r2SCAN meta-GGA predicts that Ti4Li3O8 (Pmm2) has a calculated energy gap of 0.00 eV.
r2SCAN meta-GGA predicts that HfScAs2 (P4/mmm) has a calculated energy gap of 0.00 eV.
PBE0 gives Hf3Ca2O8 (C2/m) a calculated energy gap of 6.60 eV.
r2SCAN+rVV10 gives chalcopyrite SnBeP2 a calculated energy gap of 1.16 eV.
HSE06 hybrid DFT gives Au3GdO6 (P63/mmc) a calculated energy gap of 2.85 eV.
HSE06 hybrid DFT gives wurtsalt ZrZnN2 a calculated energy gap of 3.21 eV.
HSE06 hybrid DFT predicts that Sn2Cd2SbP3 (C2) has a calculated energy gap of 0.80 eV.
HSE06+D3 gives Ga2BiTe2 (R3m) a calculated energy gap of 0.00 eV.
DD-r2SCANH with spin-orbit coupling predicts that BaGeO3 (P212121) has a calculated energy gap of 7.23 eV.
G0W0 with spin-orbit coupling predicts that rutile-type calcium bromide (P42/mnm) has a calculated energy gap of 7.27 eV.
r2SCAN+U gives MnCs6O4 (P63mc) a calculated energy gap of 1.12 eV.
G0W0 with spin-orbit coupling gives GaSi2P (R3m) a calculated energy gap of 1.63 eV.
r2SCAN meta-GGA gives InCu6B6Se6 (P-1) a calculated energy gap of 0.34 eV.
r2SCAN+rVV10 gives CuGeAsTe (P21/c) a calculated energy gap of 0.00 eV.
DD-r2SCANH with spin-orbit coupling predicts that RhNaS2 (R-3m) has a calculated energy gap of 1.93 eV.
HSEsol predicts that Ga4BeSe7 (P1) has a calculated energy gap of 2.13 eV.